Computed values

1. ClIIn2 (space group Amm2, No. 38), (001) plane strained biaxially by +2.4%: HSE calculated E_g^dir 1.816 eV
2. rocksalt strontium sulfide: GW (G₀W₀@PBEsol) calculated E_g^dir 4.431 eV; vs experiment: smallest direct gap 4.83 eV (NaCl structure, 2 K, at X)